Q: What does DFT-PBEsol give for a neutral vacant O site (Va_O) in CsMnO6At (P312, No. 149) (27-atom cell)?
A: The total spin moment per cell is 6.998 Bohr magnetons and the maximum atom-resolved spin moment is 2.490 Bohr magnetons.

Task: estimate the AK13 result for W substituting for Zr (W_Zr) in cubic ZrV2O7 (Pa-3, No. 205) (1 in 4) (remark: doubtful: the moment doesn't fit the electron count, so bands are partly filled on this k-mesh).
Answer: total spin moment per cell 0.500 Bohr magnetons and maximum atom-resolved spin moment 0.201 Bohr magnetons

Task: estimate the r2SCAN+D3(BJ) result for Li substituting for Au in Zr3Au2Al (Fd-3m) (1 in 8) (remark: doubtful: the moment doesn't fit the electron count, so bands are partly filled on this k-mesh).
Answer: total spin moment per cell 0.963 Bohr magnetons and maximum atom-resolved spin moment 0.193 Bohr magnetons

Task: estimate the AM05+U result for Cu substituting for Si (Cu_Si) in Ba3SiO5 (I4/mcm, No. 140) (1 in 4).
Answer: total spin moment per cell 3.002 Bohr magnetons and maximum atom-resolved spin moment 0.905 Bohr magnetons

Q: What does DFT (r2SCAN) give for Ta substituting for Ti (Ta_Ti) in AgCrTiS4 (I2_12_12_1, No. 24) (1 in 4) (remark: doubtful: the moment doesn't fit the electron count, so bands are partly filled on this k-mesh)?
A: The total spin moment per cell is 11.31 Bohr magnetons and the maximum atom-resolved spin moment is 2.887 Bohr magnetons.

Q: What does PBEsol+SOC give for Br substituting for O (Br_O) (3-fold site) in GdNbO4 (C2/c, No. 15) (1 in 16) (remark: doubtful)?
A: The total spin moment per cell is 26.82 Bohr magnetons, the maximum atom-resolved spin moment is 6.720 Bohr magnetons and the magnitude of the largest atomic orbital magnetic moment is 0.113 Bohr magnetons.

Q: What does TM give for Cr substituting for Mg (Cr_Mg) in bridgmanite (MgSiO3) (1 in 8)?
A: The total spin moment per cell is 4 Bohr magnetons and the maximum atom-resolved spin moment is 3.638 Bohr magnetons.

Q: What does r2SCAN+rVV10 give for Pb substituting for As (Pb_As) (next to 2 Si) in Ba3Si2As4 (C2/c, No. 15) (1 in 16)?
A: The total spin moment per cell is 1 Bohr magnetons and the maximum atom-resolved spin moment is 0.218 Bohr magnetons.

Task: estimate the vdW-DF-cx result for Bi substituting for S (Bi_S) (site 2 of 3) in TiS3 (P2_1/m, No. 11) (1 in 24).
Answer: total spin moment per cell 0.917 Bohr magnetons and maximum atom-resolved spin moment 0.224 Bohr magnetons

Q: What does DFT (r2SCAN) give for a neutral vacant Na site (Va_Na) (site 2 of 2) in Na4AgI5 (R-3m, No. 166) (30-atom cell)?
A: The total spin moment per cell is 0.991 Bohr magnetons and the maximum atom-resolved spin moment is 0.125 Bohr magnetons.

Q: What does DFT-PBEsol give for O substituting for F (O_F) (site 1 of 2) in AgBF4 (Cmcm, No. 63) (1 in 24)?
A: The total spin moment per cell is 1 Bohr magnetons and the maximum atom-resolved spin moment is 0.290 Bohr magnetons.

Q: What does BEEF-vdW give for In substituting for Sn (In_Sn) (site 3 of 4) in ZrMn6AlSn5 (P-6m2, No. 187) (1 in 15) (remark: doubtful)?
A: The total spin moment per cell is 36.79 Bohr magnetons.

Q: What does DFT (LDA) give for a neutral N-on-Br antisite in Li5NBr2 (Immm) (40-atom cell)?
A: The total spin moment per cell is 2 Bohr magnetons and the maximum atom-resolved spin moment is 0.517 Bohr magnetons.

Task: estimate the BEEF-vdW result for Be substituting for Cu (Be_Cu) (site 1 of 2) in Cu3Nb2O8 (P-1, No. 2) (1 in 6) (remark: not the ground state).
Answer: total spin moment per cell 4.961 Bohr magnetons and maximum atom-resolved spin moment 0.586 Bohr magnetons